Calculated properties

Q: What does LAK give for AlIn<sub>3</sub>PAs<sub>3</sub> in Pm (at a pressure of 6 GPa)?
A: The reciprocal of the direction-averaged inverse hole effective mass is 0.218 mₑ.